Calculated properties

orthorhombic IrCuGeS₄ [Imma], neutral missing Cu atom (VCu), 28-atom cell, from the pure elements; mBEEF (remark: doubtful: it includes the strain energy of another functional's geometry); formation energy: 0.97 eV
Ge11Si [P31m], neutral Ge vacancy (site 2 of 5), 72-atom cell, Ge-rich; MS0 (remark: doubtful: it includes the strain energy of another functional's geometry); formation energy: 2.98 eV